Calculated properties

Ba2In3GaP4 (P3m1) by G0W0 with spin-orbit coupling → calculated band gap 0.60 eV
Ga1 O3 Sc1 (C2/m) by HSE06 → calculated band gap 5.33 eV
half-Heusler YNiBi, temperature: 300 by r2SCAN → lattice thermal conductivity along c at 300 K by the Boltzmann equation in r2SCAN 7.40 W/(m K)
Ag2 Li4 Po1 Te2 (P-3m1) by r2SCAN+D4 → shear modulus 13 GPa, Young's modulus 35 GPa
Bi7 Sm3 (Immm), (121)-oriented surface by r2SCAN+rVV10 → surface energy 0.80 J/m2
Fe1 Ni2 Zn1 (P4/mmm) by r2SCAN (remark: the magnetic order is undecided) → largest atomic moment 3.05 μB, magnetisation 0.99 T, size of the spin polarisation at Fermi level 43 %, lead of parallel spins over the best other order 2 meV per magnetic atom
Al9 H8 Sc2 Y1 (Cm), no spin by r2SCAN → energy of formation -0.19 eV/atom
Co1 Cu4 S10 Zn5 (R3m) by r2SCAN → energy of formation -0.63 eV/atom
As2 Hg2 Tl1 (R-3m) by rev-vdW-DF2 → energy of formation 0.01 eV/atom
Pb3Cd2O8 (P63mc), temperature: 900, bands: hse06, carriers: electrons, doping: 19 by strained cells' stresses (r2SCAN) → longitudinal modulus, as AMSET was given it 145 GPa
Pt3P3S3Cl (Cc), (100) surface by r2SCAN → surface energy 0.04 J/m2
Ca2 O7 Sc4 (P-1) by r2SCAN → least plasma energy over polarisations 2.90 eV, ratio of the second-greatest to the greatest of the three principal plasma energies 0.94, share of sunlight that a flat surface absorbs 57 %, transmittance of daylight through a film 10 nm thick 91 %, plasmonic quality −ε1/ε2 at 633 nm 0.58, reflectance at 633 nm 35 %
Ir2 Ni2 Rh1 (Cmcm) by r2SCAN+rVV10 → volume 12.6 Å³/atom
Mg2ZnN2 (Ibca) by r2SCAN → shear modulus 80 GPa, Young's modulus 200 GPa
N1 Ta1 W3 (P4/nmm) by r2SCAN → calculated band gap 0.00 eV
Ba1 Bi1 Hg1 Na1 (F-43m) by r2SCAN+rVV10 → volume 32.9 Å³/atom